Computed values

| Formula | Space group | Case | Theory | Remark | Result |
|---|---|---|---|---|---|
| tetragonal rutile SnO$_2$ | - | +1.2% (110) biaxial strain | LAK | - | strain energy 5.493 meV/atom; mean in-plane stress σ$_∥$ (positive = tensile) 6.248 GPa |
| trigonal Te | P3221 | -2.25% biaxial strain in the (0001) plane | PET-OMat-S+D3(BJ) (machine-learned potential) | - | strain energy 0.827 meV/atom; mean in-plane stress σ$_∥$ (positive = tensile) -0.202 GPa |
| beta-Y$_2$Si$_2$O$_7$ | C2/m, no. 12 | [010], [100] shear strain component = +1.12% | PBEsol0 | doubtful: it includes the strain energy of another functional's geometry | strain energy 0.283 meV/atom |
| GeSi$_2$N$_4$ | Imma, no. 74 | [010], [001] shear strain component = +3.38% | WC | - | strain energy 9.015 meV/atom; shearing stress (τ) 9.584 GPa |